Calculated properties

compound & space group & system & theory & remark & result \\
\hline
Pb$_4$SnSTe$_4$ & I4/mmm & - & PET-OMAD-S (machine-learned potential) & - & volume 32 Å³ per atom \\
Sr$_2$Ni$_2$As$_2$N & C2/m & +1% strain applied along the [001] axis & DFT-r2SCAN & - & density of states within about 0.2 eV of the Fermi energy 0.580 states/eV per atom; elastic strain energy 0.661 meV per atom; uniaxial stress σ (positive in tension) 1.046 GPa \\
Pd$_4$In$_3$ & I4/mmm & - & MACE-MPA-0 (machine-learned potential) & - & lowest zone-center optical phonon frequency (negative if imaginary) 52.31 cm^-1 \\
TiNb$_2$ & P6$_3$/mmc & - & rMS-RPBEl & - & density of states within about 0.4 eV of the Fermi energy 1.453 states/eV per atom \\
hexagonal Cs2AgCuTe2 & P-6m2 & - & DFT-r2SCAN & - & lowest zone-center optical phonon frequency (negative if imaginary) 38.86 cm^-1 \\
Mg$_6$Te$_5$Se & C2/m & -3.6% strain applied along the [010] axis & SevenNet-l3i5 (machine-learned potential) & - & volume 25 Å³ per atom \\
YAlCO & P6$_3$mc & - & DFT-PBEsol & without LO-TO splitting & maximum zone-center phonon frequency (no LO-TO splitting) 773 cm^-1 \\
copper aluminum telluride (CuAlTe$_2$) & P4$_2$/m & - & SCAN & - & m$_e$* 0.57 m_e \\